First-principles data

| Crystal | Symmetry | Case | Theory | Result |
|---|---|---|---|---|
| Ge2Sn2STe3 | Pmmm | - | r2SCAN | average volume per atom 28 Å3/atom |
| Co4Pt3Mn2 | C2/m | - | HSE06 | net spin moment 1.9 μB per atom |
| Ti2Co4GaAl | I-4m2 | - | MS-B86bl | N(E) within ~0.4 eV of E_F 0.362 states/eV per atom; spin polarization ratio near the Fermi energy 65.69 %; max. atomic spin moment m_s 0.806 Bohr magnetons |
| Al5Ni3PtRu | P4mm | - | HSE06 | calculated band-gap energy 0.0 eV |
| W2Pt2AlCu | P21/m | -1% biaxial strain in the (001) plane | PBEsol | calculated band-gap energy 0.0 eV |
| CoAg3Cu4 | Pmm2 | - | PET-OMat-S (machine-learned potential) | B_0 115 GPa |
| Zn3Ni4Fe | P4/mmm | - | PBEsol | cell length a 2.603 angstrom; lattice constant c 13.39 angstrom; mass density 8.915 g/cm3; mean nearest-neighbour (NN) spacing 2.478 angstrom |
| Zn3Cu2MgO6 | P31m | - | MACE-MPA-0 (machine-learned potential) | single-crystal elastic constant C44 22.68 GPa; VRH Poisson's ratio 0.403; longitudinal sound velocity v_l (polycrystalline) 5.580 km s⁻¹; v_t (polycrystal) 2.245 km s⁻¹; elastic Debye temperature θ_D 328.8 K |